Computed values

[r²SCAN] Al4BaPd2Y (space group No. 38): electric field gradient Vzz at Ba = -8.78 ×10²¹ V/m², asymmetry parameter of the electric field gradient at Ba = 0.62, magnitude of e²qQ/h at the Ba site = 50.1 MHz, position of the highest-frequency peak in the barium NQR spectrum = 26.6 MHz, electric field gradient Vzz at Y = -9.06 ×10²¹ V/m², asymmetry parameter of the electric field gradient at Y = 0.85
[r²SCAN] As2Ba2O8Pb (space group No. 166): electric field gradient Vzz at Ba = -10.8 ×10²¹ V/m², asymmetry parameter of the electric field gradient at Ba = 0.00, magnitude of e²qQ/h at the Ba site = 61.4 MHz, position of the highest-frequency peak in the barium NQR spectrum = 30.7 MHz, electric field gradient Vzz at Pb = -17.1 ×10²¹ V/m², asymmetry parameter of the electric field gradient at Pb = 0.00
[r²SCAN] YHfRh2 (space group P4/mmm): electric field gradient Vzz at Y = 5.81 ×10²¹ V/m², asymmetry parameter of the electric field gradient at Y = 0.00, electric field gradient Vzz at Hf = -2.47 ×10²¹ V/m², asymmetry parameter of the electric field gradient at Hf = 0.00, magnitude of e²qQ/h at the Hf site = 201 MHz, position of the highest-frequency peak in the hafnium NQR spectrum = 43.1 MHz
[r²SCAN] AuCu2Ni (space group No. 123): electric field gradient Vzz at Ni = -0.03 ×10²¹ V/m², electric field gradient Vzz at Cu = -0.41 ×10²¹ V/m², asymmetry parameter of the electric field gradient at Cu = 0.00, magnitude of e²qQ/h at the Cu site = 2.20 MHz, position of the highest-frequency peak in the copper NQR spectrum = 1.10 MHz
[r²SCAN] FeMoP (space group No. 62): electric field gradient Vzz at Mo = -6.86 ×10²¹ V/m², asymmetry parameter of the electric field gradient at Mo = 0.21, magnitude of e²qQ/h at the Mo site = 3.65 MHz, position of the highest-frequency peak in the molybdenum NQR spectrum = 1.08 MHz, electric field gradient Vzz at Fe = 0.98 ×10²¹ V/m², asymmetry parameter of the electric field gradient at Fe = 0.12
[r2SCAN+rVV10] MnSe4SrY (space group No. 11): electric field gradient Vzz at Sr = 2.05 ×10²¹ V/m², asymmetry parameter of the electric field gradient at Sr = 0.45, magnitude of e²qQ/h at the Sr site = 15.1 MHz, position of the highest-frequency peak in the strontium NQR spectrum = 2.48 MHz, electric field gradient Vzz at Y = 5.02 ×10²¹ V/m², asymmetry parameter of the electric field gradient at Y = 0.44
[r2SCAN+rVV10] CuLaSe2SnTe (space group No. 63): electric field gradient Vzz at Se = 6.55 ×10²¹ V/m², asymmetry parameter of the electric field gradient at Se = 0.65
[r²SCAN] EuPd2Si2 (space group I4/mmm): electric field gradient Vzz at Eu = -1.29 ×10²¹ V/m², asymmetry parameter of the electric field gradient at Eu = 0.01, magnitude of e²qQ/h at the Eu site = 28.1 MHz, position of the highest-frequency peak in the europium NQR spectrum = 8.44 MHz, electric field gradient Vzz at Pd = 1.12 ×10²¹ V/m², asymmetry parameter of the electric field gradient at Pd = 0.02